Computed values

HSE06 on r2SCAN geometries gives an H atom (neighbours Zn at 1.66 Å (which has 3 O), In at 1.97 Å (4 O); nearest O at 2.55 and 2.59 Å) at an O vacancy holding one H (charge 0; as H on metal; the missing O was bonded to 1 Ga and 2 Zn; nearest metals Ga at 1.7 Å, Zn at 1.8 Å, Zn at 1.8 Å, In at 3.1 Å and Zn at 3.5 Å) in a-InGaZnO$_4$ (low density, 5.24 g/cc) (remark: not checked against measurements; a learned potential made the glass; it may ionize in a larger cell; this form is never the stable one in HSE06) an isotropic part of the ¹H hyperfine tensor of 90 MHz, a smallest-magnitude principal value of the ¹H hyperfine tensor of 83.0 MHz, a ¹H hyperfine coupling tensor principal component (intermediate in magnitude) of 83.0 MHz and a ¹H hyperfine interaction along the principal axis of strongest coupling of 104 MHz.